Computed values

## GaBP₂ (R3m)
vdW-DF-C09 results
mean electron mass: 0.31 electron masses

## CsYHgSe₃ (cesium yttrium mercury selenide) (Cmcm), +2% (001) biaxial strain
TASK results
mean electron mass: 0.40 electron masses

## PbZnTe₂ (lead zinc telluride) (P4̄m2)
LDA results
remark: doubtful: the gap is so narrow that the bands may be inverted
mean electron mass: 0.22 electron masses

## Mg₆SnZnSe₈ (magnesium tin zinc selenide) (C2/m), -2% (001) biaxial strain
GGA-PBE results
remark: doubtful: the gap is so narrow that the bands may be inverted
mean electron mass: 0.28 electron masses